Computed values

compound	system	theory	remark	result
interstitial H near the interface of orthorhombic Hf0.5Zr0.5O2(100) on amorphous SiO2	6.2 Å into the orthorhombic Hf0.5Zr0.5O2 from interface 2, bonded to 1 O at charge +1, bonded to 1 Hf + 1 Zr at charge -1	TASK	one site in one model; the H stays a proton, with its electrons on the stack's own atoms; its depth differs with its charge; the same calculation in HSE06 missed its lab check	defect effective U parameter centered on charge state 0 -2.91 eV
As vacancy near the interface of Al2O3 on an As-terminated GaAs(001) surface	9.4 Å into the GaAs from interface 1, the upper As-terminated (001) face of GaAs against Al2O3, at a site bonded to 4 Ga	TASK	one site in one model; the defect moves or rebonds away from this site; not converged with the cell's size; the same calculation in HSE06 missed its lab check	defect effective U parameter centered on charge state -1 1.15 eV; defect effective U parameter centered on charge state -2 -0.92 eV
vacancy on an O site near the interface of SiO2 with polar-face 4H-SiC (structure model 3)	interface 2 between 4H-SiC (C face, (000-1)) and amorphous SiO2, 4.4 Å into the SiO2, 2 Si nearest neighbours	HSE	one site in one model; this method missed its lab check	defect effective U parameter centered on charge state +1 -2.05 eV
vacant Ga site near the interface of pseudomorphic Al0.5Ga0.5N on GaN(0001)	4.1 Å into Al0.5Ga0.5N off interface 1, where GaN presents its Ga face (0001) to Al0.5Ga0.5N, 4×N coordination	HSE	one site in one model; the defect moves or rebonds away from this site; not converged with the cell's size; this method missed its lab check	defect effective U parameter centered on charge state +3 0.98 eV
H interstitial near the amorphous Al2O3/monolayer MoS2 interface	2.4 Å inside a-Al2O3 from interface 1, coordinated by 1 O (q = +1) or 1 H (q = -1)	TASK	one site in one model; the defect moves or rebonds away from this site; its depth differs with its charge; the same calculation in HSE06 missed its lab check	defect effective U parameter centered on charge state 0 -3.73 eV
H interstitial defect in the vicinity of the monoclinic ZrO2(001)/a-SiO2 interface	0.4 Å inside a-SiO2 from interface 1, coordinated by 1 O (q = +1) or 2 Zr (q = -1)	r²SCAN	one site in one model; the H stays a proton, with its electrons on the stack's own atoms; its depth differs with its charge; the same calculation in HSE06 missed its lab check	defect effective U parameter centered on charge state 0 -1.48 eV
Al vacancy near the interface of Si3N4 on the polar faces of Al0.25Ga0.75N	Al0.25Ga0.75N (000-1) N-face against Si3N4, interface 2, 1.4 Å into Al0.25Ga0.75N, site bonded to 4 N	HSE	one site in one model; includes a wider rearrangement of the stack; this method missed its lab check	defect effective U parameter centered on charge state +2 -0.12 eV
Zn interstitial near the interface of noncrystalline SiO2 on noncrystalline InGaZnO4 (model 2)	amorphous SiO2 layer, 0.7 Å away from interface 1, bonded to 4 oxygen atom(s) when the charge is +2 and 4 when it is 0	TASK	one site in one model; includes a wider rearrangement of the stack; not converged with the cell's size; the same calculation in HSE06 missed its lab check	defect effective U parameter centered on charge state +1 -0.19 eV